DFT results

Task: estimate the DFT (r2SCAN) result for Mo2GaC (C2/m).
Answer: formation energy -0.08 eV atom⁻¹

Q: What does DFT (r2SCAN) give for tetragonal HfZr2Ga9 (P4/mmm, tetragonal)?
A: The avg. Bader charge (Hf) is 1.33 e, the avg. Bader charge (Zr) is 1.31 e and the avg. Bader charge (Ga) is -0.44 e.

Task: estimate the DFT (r2SCAN) result for tetragonal WPt4Cu3 (I4/mmm, tetragonal).
Answer: density of states at the Fermi level with spin-orbit coupling 0.39 per eV per atom and cohesive energy with SOC 5.17 eV atom⁻¹

Q: What does DFT (r2SCAN) give for rhombohedral RbErO2 (R-3m, rhombohedral)?
A: The magnitude of the O quadrupole coupling constant is 0.063 MHz and the highest zero-field quadrupole resonance frequency of the O nuclei is 0.019 MHz.

Q: What does DFT (r2SCAN) give for trigonal LaAgAu2Ga2 (P-3m1, trigonal)?
A: The Au–Ga nearest-neighbor distance is 2.58 angstrom, the Ag–Ga nearest-neighbor distance is 2.92 angstrom and the La–Au nearest-neighbor distance is 3.31 angstrom.

Q: What does r2SCAN shifted to the HSE06 gap give for triclinic Bi4O5F2 (P-1, triclinic)?
A: The long-wavelength refractive index is 2.15, the ion-clamped dielectric constant is 4.61, the index of refraction n for 589 nm light is 2.23, the birefringence in the long-wavelength limit is 0.168, the birefringence at a wavelength of 589 nm is 0.183 and the νd is 19.

Q: What does DFT (r2SCAN) give for orthorhombic CaFe2AsN (Cmcm, orthorhombic)?
A: The N 2p PDOS per atom integrated over occupied states is 4.5 and the mean energy of the filled nitrogen 2p states measured from the Fermi level is -3.99 eV.

Q: What does r2SCAN+rVV10 give for monoclinic Na3LaNd2Te6 (C2/m, monoclinic)?
A: The me* is 0.47 m_e.

Task: estimate the DFT (r2SCAN) result for Rh2ZrIn (Fm-3m).
Answer: Rh 4d PDOS per atom integrated over occupied states 8.4, mean energy of the filled rhodium 4d states measured from the Fermi level -2.96 eV, Zr 4d PDOS per atom integrated over occupied states 2.8, mean energy of the filled zirconium 4d states measured from the Fermi level -3.20 eV, In 5s PDOS per atom integrated over occupied states 1.1 and mean energy of the filled indium 5s states measured from the Fermi level -6.89 eV

Task: estimate the r2SCAN+rVV10 result for hexagonal K2NaSb (P63/mmc, hexagonal).
Answer: magnitude of the Na quadrupole coupling constant 4.47 MHz, highest zero-field quadrupole resonance frequency of the Na nuclei 2.24 MHz, Sb-site Vzz 0.70 ×10²¹ V/m², EFG asymmetry parameter η at the Sb site 0.00, magnitude of the Sb quadrupole coupling constant 9.20 MHz and highest zero-field quadrupole resonance frequency of the Sb nuclei 2.76 MHz

Q: What does DFT (r2SCAN) give for monoclinic CaZnP2O7 (P21/c, monoclinic)?
A: The average atomic basin volume of calcium from Bader analysis is 12.3 Å³, the average atomic basin volume of zinc from Bader analysis is 9.7 Å³, the average atomic basin volume of phosphorus from Bader analysis is 2.7 Å³ and the average atomic basin volume of oxygen from Bader analysis is 14.9 Å³.

Task: estimate the DFT (r2SCAN) result for tetragonal Ba2Pt3AgZn4 (P-4m2, tetragonal).
Answer: elastic constant C11 119 GPa, elastic constant C12 45.3 GPa, elastic constant C13 74.6 GPa, elastic constant C33 111 GPa, elastic constant C44 26.4 GPa and elastic constant C66 13.4 GPa

Q: What does DFT (r2SCAN) give for tetragonal BaPtSn2Ge (I4mm, tetragonal)?
A: The mean ε2 over 800–2500 nm (interband only, no Drude term) is 33.

Task: estimate the r2SCAN shifted to the HSE06 gap result for tetragonal barium tetrafluorobromate (BaBr2F8) (I-4, tetragonal).
Answer: long-wavelength refractive index 1.67, ion-clamped dielectric constant 2.80, index of refraction n for 589 nm light 1.70, birefringence in the long-wavelength limit 0.167, birefringence at a wavelength of 589 nm 0.180 and νd 35

Task: estimate the DFT (r2SCAN) result for orthorhombic Ca3Tl2Pb (Cmmm, orthorhombic).
Answer: cell volume per atom 29.1 Å^3/atom

Task: estimate the hybrid DFT (HSE06) result for orthorhombic titanium(III) oxyfluoride (TiOF) (Pmmn, orthorhombic).
Answer: computed min. direct gap 2.39 eV

Task: estimate the DFT (r2SCAN) result for Sr2Ca6Pt (Fm-3m).
Answer: shear modulus 9.6 GPa, elastic modulus 24.3 GPa, Poisson's ratio 0.27, crystallographic density Dx 2.70 g cm⁻³, K 17.7 GPa and elastic anisotropy index Aᵁ 1.3

Q: What does DFT (r2SCAN) give for Ti2MoNi9 (P4/mmm)?
A: The reflectance at 450 nm is 68 %, the reflectance at 550 nm is 66 %, the reflectance at 633 nm is 65 % and the reflectance at 650 nm is 65 %.

Task: estimate the DFT (r2SCAN) result for Zr2RhAu6 (C2/m).
Answer: density of states at the Fermi level with spin-orbit coupling 0.37 per eV per atom

Task: estimate the r2SCAN+U result for monoclinic FeSbF4 (C2/m, monoclinic).
Answer: magnitude of the Fe spin magnetic moment with spin-orbit coupling 3.34 μB

Q: What does DFT (r2SCAN) give for orthorhombic LaPd10Pt2 (Fmmm, orthorhombic)?
A: The reflectance at 450 nm is 58 %, the reflectance at 550 nm is 59 %, the reflectance at 633 nm is 61 % and the reflectance at 650 nm is 62 %.

Task: estimate the DFT (r2SCAN) result for SrCa2LaAu4 (R-3m).
Answer: density of states at the Fermi energy 0.57 per eV per atom

Task: estimate the DFT (r2SCAN) result for orthorhombic K2HoWO4(PO4) (Ibca, orthorhombic).
Answer: hole effective mass along [100] 2.0 m_e and effective mass of holes in the b direction 4.5 m_e

Task: estimate the hybrid DFT (HSE06) result for tetragonal Zn3Mn9O16 (P-4m2, tetragonal).
Answer: maximum magnitude of the atomic-sphere moment μ(Mn) 4.04 μB